Sr₃ZrOsO₇ [#107] by DFT (PBEsol) → mean density of states in a window of roughly ±0.4 eV centred on E_F 0.278 states/eV per atom, spin polarization near E_F 0.10 %
KScN2I2 [P4/mbm] by DFT (PBEsol) → mean density of states in a window of roughly ±0.4 eV centred on E_F 0.387 states/eV per atom